Calculated properties

According to r2SCAN, iodine hopping between interstitial positions in HfN in #225 (I kicks out a host N in its rest configuration, highest-energy saddle point for 3D diffusion, 4×N and 4×Hf around I, displaced host N and Hf) has a net Bader charge of iodine of -0.37 e and a Bader atomic volume of iodine of 19.4 Å3.

At the r2SCAN on r2SCAN+rVV10 geometries level, an I atom (in I3Ti; bonded to Ti; one of 3 alike) of reacted TiI4 (split into ClI3Ti (with Cl from the slab, with no bond to the surface) and I (on Si)) on Si(100)-(2×1) with two Cl atoms per dimer, one at each end (θ = 0.85 nm⁻²) (remark: other products may be lower; less sure, as electrons probably drifted into a level that the hole pulls down) shows a q_Bader(I) with the core hole (hole charge included) of 0.18 e and a Bader electrons gained by the adsorbate upon core-hole creation (overestimates the charge transfer) of 0.22.

At the r2SCAN on r2SCAN+rVV10 geometries level, an I atom (bonded to Hf of the surface; accepting an H bond from O) of reacted SiI4 (split into I3Si (on O) and I (on Hf)) on amorphous HfO2 with 6.7 OH per nm² (coverage 0.84 per nm²) (remark: one small patch, and a learned potential made the glass; other products may be lower) shows a ground-state Bader charge of I of -0.69 e, a q_Bader(I) with the core hole (hole charge included) of 0.03 e and a Bader electrons gained by the adsorbate upon core-hole creation (overestimates the charge transfer) of 0.19.

According to r2SCAN on r2SCAN+rVV10 geometries, an I atom (bonded to 2 La of the surface; accepting 2 H bonds from O) of reacted SiH2I2 (split into H2ISi (on O) and I (on La)) on hydroxylated h-La2O3(0001) with 10.0 OH nm⁻² (θ = 0.83 nm⁻²) (remark: one of several forms of this termination; the surface is metastable, as it has a lower form; other products may be lower; a little less sure, as it converged slowly) has a q_Bader(I) with the core hole (hole charge included) of 0.04 e and a Bader electrons gained by the adsorbate upon core-hole creation (overestimates the charge transfer) of 0.19.

According to r2SCAN on r2SCAN+rVV10 geometries, an I atom (in HfI2; bonded to Hf, and to Ni of the surface; one of 2 alike) of reacted HfI4 (split into HfI2 (on Ni and Si), I (on Ni) and I (on Si)) on bare NiSi (010) substrate (Pnma axes, b < a, c) (θ = 0.89 nm⁻²) (remark: the thin slab distorts; the surface is metastable, as it has a lower form; other products may be lower) has a ground-state Bader charge of I of -0.47 e, a q_Bader(I) with the core hole (hole charge included) of 0.02 e, a Bader electrons gained by the adsorbate upon core-hole creation (overestimates the charge transfer) of 0.70 and a difference between the highest and lowest initial-state I 3d5/2 shifts of like atoms of 0.17 eV.

According to r2SCAN on r2SCAN+rVV10 geometries, an I atom (bonded to Hf; accepting an H bond from N; one of 4 alike) of intact adsorbed HfI4 on NH-terminated TiN(111) (1 ML of NH on the sites of the next N layer) (θ = 1.08 nm⁻²) (remark: an idealized termination) has a ground-state Bader charge of I of -0.55 e, a q_Bader(I) with the core hole (hole charge included) of 0.04 e, a Bader electrons gained by the adsorbate upon core-hole creation (overestimates the charge transfer) of 0.53 and a difference between the highest and lowest initial-state I 3d5/2 shifts of like atoms of 0.08 eV.